Formula & Space group & Theory & Orbital moment of V for c-axis magnetisation [μB] & Orbital moment of Pt for c-axis magnetisation [μB] & Orbital moment μ$_{L}$ of V for spins parallel to [0.07 1 0] [μB] & Orbital moment μ$_{L}$ of Pd for spins parallel to [0.07 1 0] [μB] & Orbital moment μ$_{L}$ of Pt for spins parallel to [0.07 1 0] [μB] \\
\hline
orthorhombic VPdPt & Imm2 & r²SCAN with spin–orbit coupling & 0.058 & 0.012 & -0.001 & 0.003 & 0.024 \\